{"formula": "low quartz (SiO₂)", "case": "defect pair of a substitutional Zr impurity at the Si site and a vacancy on the O sublattice, charge +2, atom: Zr with 6 O at 1.89 to 2.64 Å, part of the defect", "xc": "r2SCAN ΔSCF", "remark": "such values missed their lab check, which had only other elements", "final-state component of the Zr 3d CLS (vs. Zr_Si with q = 0) [eV]": -0.13}